Computed values

Task: estimate the LDA result for Bi2Sb2S3TeSe2 in Cm.
Answer: mixing enthalpy with respect to Cm Bi2Sb2S3Te3 and Cm Bi2Sb2S3Se3 5.786 meV/atom